We ran r²SCAN+rVV10 on a-IGTO (Sn:Ga:In = 56:23:21) (remark: a learned potential made the glass) and found that its Born effective charge averaged over Ga atoms is 3.02 e, its Born effective charge averaged over In atoms is 3.38 e, its Born effective charge averaged over O atoms is -2.06 e and its Born effective charge averaged over Sn atoms is 4.04 e. We ran DFT-HSE06 on Zn in an interstitial position (Zn_i) in a-SiN1.333 (remark: this method missed its lab check in oxides; a learned potential made the glass) and found that its σ[ε_vert(+1→+2) − E_VBM] over sites is 0.08 eV, its σ[ε_vert(+1→0) − E_VBM] over sites is 0.18 eV and its σ[ε_vert(0→+1) − E_VBM] over sites is 0.44 eV.